adsorbate-free Mo(110) surface, ordered monolayer of the phosphonic acid C11H23O3P (R-PO(OH)2 → RPO3H* + ½ H2, R = undec-10-enyl), 4.09 molecules/nm², 2 per cell
functional: r2SCAN+rVV10 on rev-vdW-DF2 geometries
remark: not checked against measurements
SAM formation energy per molecule vs the unfunctionalized surface and gas-phase precursor (negative if exothermic): -3.78 eV
substrate workfunction (WF) before SAM deposition: 4.77 eV

OH-terminated α-cristobalite SiO2(101) (single silanols, 4.9 nm⁻²), ordered monolayer of the silanetriol C11H27NO3Si (O-H* + R-Si(OH)3 → O-Si(OH)2R* + H2O, R = 11-aminoundecyl), 4.9 molecules/nm², 2 per cell
functional: r2SCAN+rVV10 on rev-vdW-DF2 geometries
remark: not checked against measurements; the silanes aren't cross-linked
SAM formation energy per molecule vs the unfunctionalized surface and gas-phase precursor (negative if exothermic): -1.62 eV

clean monoclinic HfO2(-111), ordered monolayer of the carboxylic acid C11H5F17O2 (R-COOH → RCOO* + H*, R = 1H,1H,2H,2H-perfluorodecyl, H* on a surface anion), 3.44 molecules/nm², 3 per cell
functional: rev-vdW-DF2
remark: not checked against measurements
SAM formation energy per molecule vs the unfunctionalized surface and gas-phase precursor (negative if exothermic): -2.92 eV
ΔE_rxn per unit area (vs uncoated surface + gas, negative if exothermic): -10.0 eV/nm²

adsorbate-free Ru(0001) surface, ordered monolayer of the amine C12H27N (R-NH2 → RNH2*, R = dodecyl), 4.54 molecules/nm², 2 per cell
functional: rev-vdW-DF2
remark: not checked against measurements
SAM formation energy per molecule vs the unfunctionalized surface and gas-phase precursor (negative if exothermic): -1.98 eV
ΔE_rxn per unit area (vs uncoated surface + gas, negative if exothermic): -9.0 eV/nm²
substrate workfunction (WF) before SAM deposition: 5.34 eV

adsorbate-free Cu(100) surface, ordered monolayer of the sulfonic acid C18H38O3S (R-SO3H → RSO3* + ½ H2, R = octadecyl), 4.51 molecules/nm², 2 per cell
functional: BEEF-vdW on rev-vdW-DF2 geometries
remark: not checked against measurements
SAM formation energy per molecule vs the unfunctionalized surface and gas-phase precursor (negative if exothermic): -2.37 eV
substrate workfunction (WF) before SAM deposition: 4.73 eV

clean alpha-Al2O3 (0001), ordered monolayer of the sulfonic acid C18H38O3S (R-SO3H → RSO3* + H*, R = octadecyl, H* on a surface anion), 5.11 molecules/nm², 1 per cell
functional: optB88-vdW on rev-vdW-DF2 geometries
remark: not checked against measurements
SAM formation energy per molecule vs the unfunctionalized surface and gas-phase precursor (negative if exothermic): -4.55 eV

adsorbate-free W(110) surface, ordered monolayer of the sulfonic acid C8H18O3S (R-SO3H → RSO3* + ½ H2, R = octyl), 3.54 molecules/nm², 1 per cell
functional: rev-vdW-DF2
remark: not checked against measurements
SAM formation energy per molecule vs the unfunctionalized surface and gas-phase precursor (negative if exothermic): -2.94 eV
ΔE_rxn per unit area (vs uncoated surface + gas, negative if exothermic): -10.4 eV/nm²
substrate workfunction (WF) before SAM deposition: 5.11 eV

bare (100) surface of TiN, ordered monolayer of the amine C8H19N (R-NH2 → RNH2*, R = octyl), 4.48 molecules/nm², 2 per cell
functional: optB88-vdW on rev-vdW-DF2 geometries
remark: not checked against measurements
SAM formation energy per molecule vs the unfunctionalized surface and gas-phase precursor (negative if exothermic): -1.71 eV

anatase-type TiO2 with a clean exposed (101) plane, ordered monolayer of the alcohol C8H18O (R-OH → RO* + H*, R = octyl, H* on a surface anion), 3.45 molecules/nm², 2 per cell
functional: r2SCAN+rVV10 on rev-vdW-DF2 geometries
remark: not checked against measurements; protons moved, so the layer isn't quite the equation's product
SAM formation energy per molecule vs the unfunctionalized surface and gas-phase precursor (negative if exothermic): -1.58 eV

bare Au(111), ordered monolayer of the thiol C2H6S (R-SH → RS* + ½ H2, R = ethyl), 5.49 molecules per nm², 2 per cell
functional: BEEF-vdW on rev-vdW-DF2 geometries
remark: not checked against measurements; without the metal adatoms that real thiolates bind; without the herringbone reconstruction
SAM formation energy per molecule vs the unfunctionalized surface and gas-phase precursor (negative if exothermic): -0.02 eV

adsorbate-free Co(0001) surface, ordered monolayer of the thiol C11H24S (R-SH → RS* + ½ H2, R = undecyl), 3.81 molecules/nm², 1 per cell
functional: optB88-vdW on rev-vdW-DF2 geometries
remark: not checked against measurements
SAM formation energy per molecule vs the unfunctionalized surface and gas-phase precursor (negative if exothermic): -2.84 eV

bare Cu2O(111), ordered monolayer of the amine C8H19N (R-NH2 → RNH2*, R = octyl), 4.84 molecules per nm², 3 per cell
functional: rev-vdW-DF2
remark: not checked against measurements; a non-stoichiometric surface may be more stable; not every molecule is bonded to the surface; includes a rearrangement of the surface
SAM formation energy per molecule vs the unfunctionalized surface and gas-phase precursor (negative if exothermic): -1.87 eV
ΔE_rxn per unit area (vs uncoated surface + gas, negative if exothermic): -9.0 eV/nm²

clean monoclinic WO3(001), ordered monolayer of the phosphonic acid C18H39O3P (R-PO(OH)2 → RPO3H* + H*, R = octadecyl, H* on a surface anion), 1.84 molecules/nm², 1 per cell
functional: BEEF-vdW on rev-vdW-DF2 geometries
remark: not checked against measurements; protons moved, so the layer isn't quite the equation's product
SAM formation energy per molecule vs the unfunctionalized surface and gas-phase precursor (negative if exothermic): -2.70 eV